Calculated properties

* Cr4OF11 (No. 5): PBE+U E_f -2.89 eV per atom
* CuInOS (No. 25): PBE near-Fermi-level density of states (DOS, window half-width ≈ 0.2 eV) 0.192 states/eV per atom, mean Fermi velocity ⟨vF⟩ 2.215 10⁵ m/s